Within PBEsol, the band of the Mo-Cl stretch of Cl bonded to Co and Mo (mixed with the symmetric Co-O stretch of O bonded to two Co and Mo; 2 modes per cell) at the reacting site after the step MoO2Cl2 → MoOCl2* + O* on clean (0001) surface of cobalt (in-plane cell area of 0.8 nm²) (remark: such values missed their lab check in r2SCAN+rVV10; the product may have lower forms) is found to have an ω_harm (intensity-weighted mean) of 331 cm-1.
Within r2SCAN+rVV10, the band of the bend of OH bonded to Si (mixed with the bend of OH bonded to Ru and Si; the higher in wavenumber of 2 such; one mode per cell) at the reacting site after the step O-Ru(C5H5)* + H2O → O-Ru(OH)* + CpH (earlier: RuCp2 binds at O-H and loses Cp as CpH) on α-cristobalite SiO2(101) slab bearing 4.9 single silanols (≡Si-OH) per square nanometer of surface (in-plane cell area of 1.6 nm²) (remark: such values missed their lab check in r2SCAN+rVV10; the product may have lower forms) is found to have a harmonic vibrational wavenumber ν̃ of 962 cm-1.
Within PBEsol, the band of the O-H stretch of OH bonded to Ga and In (one mode per cell) at the reacting site before the step O-HfCl3* + H2O → O-HfCl2(OH)* + HCl (earlier: HfCl4 binds at O-H and loses Cl as HCl) on amorphous InGaZnO4 with 6.9 OH/nm² (in-plane cell area of 1.2 nm²) (remark: such values missed their lab check in r2SCAN+rVV10; one small patch, and a learned potential made the glass; other bonds also changed, which the equation doesn't show) is found to have a harmonic vibrational wavenumber ν̃ of 3664 cm-1.
The band of the antisymmetric Ge-Si stretch of Si bonded to two Cl and two Ge (mixed with the skeletal bend at Si bonded to two Cl and two Ge; one mode per cell) at the reacting site after the step SiCl2(g) → SiCl2* (at neighbouring atoms of two dimers in one row (bare Ge and bare Ge)) on clean Si(001)-2×1 (2.4 nm² cell) was studied in rev-vdW-DF2 (remark: the product may have lower forms), where its harmonic vibrational wavenumber ν̃ equals 311 cm-1.